First-principles data

1. β-Ga$_{2}$O$_{3}$ (C2/m) with 5.56% Se occupancy of the O sublattice (N_Se = 3.2×10²¹ cm⁻³), periodic array of neutral dopants, site next to 3 Ga (1 tetrahedral), undoped r2SCAN lattice, no SOC: LAK on r²SCAN geometries (remark: not checked against measurements) E$_{C}$(doped) − E$_{C}$(undoped) with the host cores aligned 0.291 eV, Bloch spectral weight of the CB edge 92 %, Se contribution to the conduction band minimum 2.8 %
2. hexagonal 2H-WSe$_{2}$ (P63/mmc) with W sites 4.17% occupied by Ti (6.7×10²⁰ dopants/cm³), bulk layered compound, periodic impurities in the neutral charge state, lattice vectors from r2SCAN+rVV10 before doping, SOC off: TASK on r²SCAN+rVV10 geometries (remark: not checked against measurements; its carriers are neither clearly free nor bound) E$_{C}$(doped) − E$_{C}$(undoped) with the host cores aligned 0.053 eV, Bloch spectral weight of the CB edge 96 %, Ti contribution to the conduction band minimum 0.7 %, spin splitting at the bottom of the conduction band (E$_{minority}$ − E$_{majority}$) 0.032 eV
3. hexagonal 2H-WS$_{2}$ (P63/mmc) with W sites 4.17% occupied by Os (7.7×10²⁰ dopants/cm³), bulk, supercell with neutral dopants, fixed undoped r2SCAN+rVV10 lattice, Wyckoff site symmetry mm2, spin-orbit coupling omitted: HSE06 on r²SCAN+rVV10 geometries (remark: not checked against measurements) E$_{C}$(doped) − E$_{C}$(undoped) with the host cores aligned -0.069 eV, Bloch spectral weight of the CB edge 82 %, Os contribution to the conduction band minimum 5.0 %
4. BP (space group F-43m) doped with Mg to 1.3×10²¹ cm⁻³ (3.12% substitution of B), periodically repeated neutral dopants, lattice constants fixed at the undoped r2SCAN values, no SOC: HSE06 on r²SCAN geometries (remark: not checked against measurements; its carriers are neither clearly free nor bound) E$_{C}$(doped) − E$_{C}$(undoped) with the host cores aligned 0.075 eV, Bloch spectral weight of the CB edge 94 %, Mg contribution to the conduction band minimum 0.8 %
5. Si (Fd-3m) with Mn on 1.56% of the Si sites (7.7×10²⁰ cm⁻³), periodic array of neutral dopants, at the undoped r2SCAN lattice, site symmetry -43m, no spin-orbit coupling: HSE06 on r²SCAN geometries (remark: not checked against measurements) E$_{C}$(doped) − E$_{C}$(undoped) with the host cores aligned 0.059 eV, Bloch spectral weight of the CB edge 94 %, Mn contribution to the conduction band minimum 5.0 %, spin splitting at the bottom of the conduction band (E$_{minority}$ − E$_{majority}$) -0.072 eV
6. Tl-doped 3C-SiC (F-43m) with 6.25% of the Si sites substituted (3.0×10²¹ cm⁻³), periodically repeated neutral dopants, lattice constants fixed at the undoped r2SCAN values, no SOC: HSE06 on r²SCAN geometries (remark: not checked against measurements; its carriers are neither clearly free nor bound) E$_{C}$(doped) − E$_{C}$(undoped) with the host cores aligned 0.310 eV, Bloch spectral weight of the CB edge 89 %, Tl contribution to the conduction band minimum 6.1 %